First-principles data

Compound, Symmetry, System, Method, Remark, Cell spin magnetic moment [μ_B], Highest spin magnetic moment among all atomic sites [μ_B]
HfTi3O8, Cmmm, "N substituting for O (site 2 of 3), 12.5% N", PBE, -, 1, 0.469
Rb2PbCl6 (rubidium hexachloroplumbate), Fm-3m, "substitutional bismuth on the lead site, on 1 of 4 sublattice sites", mBJ, -, 1, 0.139
aluminum gallium oxide Al3GaO6, Cm, "neutral aluminum-site vacancy (site 2 of 3), 30 atoms per supercell", r²SCAN, -, 3, 0.737
gallium aluminum nitride GaAl2N3, P3m1, "substitutional magnesium on the aluminum site (site 1 of 4), 25% Mg substitution", PBEsol+D3(BJ), "doubtful: the moment doesn't fit the electron count, so bands are partly filled on this k-mesh", 0.881, 0.294